Calculated properties

copper dialuminide in #140, O atoms dispersed at random in the lattice interstices, 2.9 defects per 100 lattice sites | PBEsol | RMS atomic displacement from lattice sites: 0.08 angstrom | largest principal strain against the perfect crystal at equal volume (in any cell, uncertain by up to 2 points): 1.0 % | average number of Al neighbors per interstitial atom: 4
amorphous In-Ga-Zn oxide (In:Ga:Zn = 4:2:3), O atom (of a hydroxyl; neighbours Zn at 2.02 Å (which has 4 O), In at 2.21 Å (6 O), Zn at 2.26 Å (5 O); H at 0.970 Å; 0.97 Å from the defect) at interstitial H (charge +1; as a hydroxyl; nearest metals Zn at 2.5 Å, Zn at 2.7 Å, Zn at 2.8 Å, In at 2.9 Å and Ga at 3.6 Å) | r2SCAN with a full core hole (remark: such values missed their lab check; a learned potential made the glass) | ΔE_onset (O K-edge XAS, relative to the same atom without the defect): 2.04 eV | centre-of-gravity shift of the O K-edge absorption spectrum with respect to the same atom in the defect-free cell: 0.75 eV
copper in #225, H at an interstitial site, energetically preferred site, H with 6 neighboring Cu, referenced to H2 gas | PBEsol on rescaled r2SCAN geometries | energy of solution ΔE_sol (ZPE not included): 0.29 eV | solution energy including r2SCAN zero-point energy: 0.30 eV
a-HfO2 (6.7 OH/nm²), (cyclopentadienyl)tris(dimethylamido)hafnium adsorbed on a full inhibitor layer of 3-hexyne (bound by hexyne + H* → C6H11*; 2.5 per nm²), less one molecule per cell,, 1.19 nm² supercell, gas pressure 10 Pa | transition-state theory on optB88-vdW//r2SCAN+rVV10 (remark: not checked against measurements; one patch of a glass that a learned potential made; with estimated vibrations) | log₁₀ of the equilibrium fractional surface coverage of the undissociated molecule at 250 °C, reactions excluded: -2.6
bare Mo(110) versus amorphous Si3N4 with 4.3 NH2 and 4.3 NH per nm², initial uptake of tricarbonyl(cycloheptatriene)molybdenum after the inhibitor (dimethylamino)trimethylsilane (100 Pa; a layer with a one-molecule gap in each cell wherever it stays), precursor at 10 Pa | transition-state theory on optB88-vdW//r2SCAN+rVV10 (no better than guessing on published processes) (remark: r2SCAN+rVV10 missed its lab check on sticking probabilities; first steps on ideal surfaces, not a film's selectivity; one patch of a glass that a learned potential made; the slab has a lower form; this approach missed its lab check on selectivity; uptake on Mo(110) may be too high) | log10 of the relative uptake rate on Mo(110) versus Si3N4 at 150 °C: 12.3 | log10 of the relative uptake rate on Mo(110) versus Si3N4 at 250 °C: 11.0 | log10 of the relative uptake rate on Mo(110) versus Si3N4 at 350 °C: 10.1
bare TiN(100), reaction MoCl5 → MoCl4* + Cl* at a full inhibitor layer of pyrrole (bound by pyrrole → C4H4N* + ½ H2; 3.9 per nm²), less one molecule per cell,, 1.78 nm² cell, gas at 10 Pa | transition-state theory on optB88-vdW//r2SCAN+rVV10 (remark: not checked against measurements; from a constrained structure, not a true saddle; the inhibitors move aside, over an unknown barrier; with estimated vibrations) | log10 of the reverse rate constant in s⁻¹ at 400 °C: 10.5 | log10 of the gross forward rate per site in s⁻¹ at 400 °C, not corrected for the reverse reaction: 4.1
an isolated pair of neutral Cl and Kr atoms, lowest electronic state found | scalar-relativistic r2SCAN | energy of the next electron configuration found above the lowest at 1.3 Å separation: 1 eV | energy of the next electron configuration found above the lowest at 2.6 Å separation: 0.96 eV | energy of the next electron configuration found above the lowest at 2.8 Å separation: 0.58 eV
germanium–yttrium neutral-atom pair in isolation, lowest state found, E(AB) − E(A) − E(B) | scalar-relativistic r2SCAN (remark: not checked against measurements) | E_int at R = 0.7 Å: 605.5 eV | E_int at R = 0.8 Å: 361.7 eV | E_int at R = 0.9 Å: 228.3 eV | E_int at R = 1 Å: 148.7 eV | E_int at R = 1.1 Å: 98.11 eV | E_int at R = 1.2 Å: 64.85 eV